Computed values

BiSb₃S₃Te₃ (Cm, No. 8)
functional: PET-MAD-S 1.6+D3(BJ) (machine-learned potential)
compression modulus: 24 GPa

SnSi2CGe2 (Cm)
functional: PET-OMAD-S (machine-learned potential)
compression modulus: 88 GPa

Nb₆CdIn (Pm-3, No. 200)
functional: MACE-MPA-0 (machine-learned potential)
compression modulus: 117 GPa

copper (Fm-3m, No. 225)
functional: GGA-PBEsol
compression modulus: 168 GPa
measured: bulk modulus = 140 GPa (cold-drawn)